{"compound": "Ti4AuIn3", "space_group": "P4/mmm", "method": "DFT-LDA", "calculated band gap [eV]": 0.0}
{"compound": "ScInAlGaN4", "space_group": "Cm", "method": "hybrid DFT (HSE06)", "highest zone-centre vibration of the computed cell [cm⁻¹]": 695.0}
{"compound": "Li2TlGaS4", "space_group": "I-4", "method": "PET-OMAD-S+D3(BJ) (machine-learned potential)", "volume [Å³ per atom]": 21}
{"compound": "CaAgRhH6", "space_group": "F-43m", "method": "DFT (PBEsol)", "static dielectric constant": 11}
{"compound": "CaPdGa2Si", "space_group": "I4mm", "method": "hybrid DFT (HSE06)", "bulk modulus [GPa]": 86}
{"compound": "SnC", "space_group": "P4_2/mnm", "system": "-0.5% [001] uniaxial strain", "method": "r2SCAN+D3(BJ)-ATM", "static dielectric constant": 12}
{"compound": "hexagonal Sb2Te", "space_group": "P-3m1", "system": "+1.5% biaxial (10-10) strain at constant perpendicular cell length", "method": "LDA+SOC", "density of states within about 0.2 eV of the Fermi level [states/eV per atom]": 0.075}
{"compound": "Co3Al2Ge2", "space_group": "Immm", "system": "(100)-plane biaxial strain: -1%", "method": "DFT (PBEsol)", "volume [Å³ per atom]": 12}
{"compound": "Co3Ga2Ge", "space_group": "Cmmm", "method": "r2SCAN+rVV10", "magnetic moment [μB per atom]": 0.3}
{"compound": "TiPt4Al", "space_group": "Cmmm", "system": "fixed TiCu4Al cell", "method": "hybrid DFT (HSE06)", "lowest optical phonon at the zone centre (negative if imaginary) [cm⁻¹]": -95.57}
{"compound": "Ba2HfZrO6", "space_group": "Fm-3m", "system": "-1% biaxial strain in the (001) plane", "method": "BEEF-vdW", "lowest optical phonon at the zone centre (negative if imaginary) [cm⁻¹]": -40.28}
{"compound": "Nb3Hg", "space_group": "Pm-3n", "method": "HISS", "density of states within about 0.2 eV of the Fermi level [states/eV per atom]": 1.235}
{"compound": "Pb3SnS4", "space_group": "R-3m", "system": "under 6 GPa", "method": "PET-MAD-S 1.6 (machine-learned potential)", "lowest optical phonon at the zone centre (negative if imaginary) [cm⁻¹]": 46.21}
{"compound": "Sc2IrNi3", "space_group": "R-3m", "method": "WC", "density of states within about 0.2 eV of the Fermi level [states/eV per atom]": 0.963}
{"compound": "Ba4Zr3PbO12", "space_group": "Im-3m", "system": "-0.8% [111] uniaxial strain", "method": "DFT (PBEsol)", "lowest optical phonon at the zone centre (negative if imaginary) [cm⁻¹]": -47.27}
{"compound": "Ba4B2O6BrCl", "space_group": "P3m1", "method": "DFT (PBEsol)", "electron effective mass [electron masses]": 0.49}
{"compound": "LiYSeTe", "space_group": "R3m", "method": "DFT-LDA", "formation energy [eV per atom]": -1.6}
{"compound": "KRbCu2ZrTe4", "space_group": "P2", "method": "DFT (PBEsol)", "transverse speed of sound in a polycrystal [km/s]": 1.672, "elastic Debye temperature [K]": 178.3}
{"compound": "Ti2S", "space_group": "P6_3/mmc", "method": "mBEEF", "density of states within about 0.2 eV of the Fermi level [states/eV per atom]": 0.683}
{"compound": "SrAu3", "space_group": "R-3m", "system": "fixed SrZn3 cell", "method": "r2SCAN+D4", "density of states within about 0.2 eV of the Fermi level [states/eV per atom]": 0.223, "mean Fermi velocity [10⁵ m/s]": 8.139}
{"compound": "CaAuCu", "space_group": "Imm2", "method": "DFT (PBEsol)", "lowest optical phonon at the zone centre (negative if imaginary) [cm⁻¹]": 64.29}
{"compound": "MgSO4", "space_group": "Pmn21", "method": "hybrid DFT (HSE06)", "remark": "doubtful: it includes the strain energy of another functional's geometry", "formation energy [eV per atom]": -2.1, "experiment": "MgSO4 (phase not stated): formation enthalpy -1278 kJ/mol (298 K)"}
{"compound": "ZrSe2Cl2", "space_group": "P-1", "method": "rVV10", "calculated band gap [eV]": 1.2}
{"compound": "YScPdZn", "space_group": "Amm2", "method": "DFT (r2SCAN)", "density [g/cm³]": 6.065, "mean distance to the nearest neighbour [Å]": 2.794, "lattice constant a [Å]": 4.444, "lattice constant b [Å]": 3.621, "lattice constant c [Å]": 10.40, "mean distance from the Zn site to its 9 nearest neighbours [Å]": 2.890}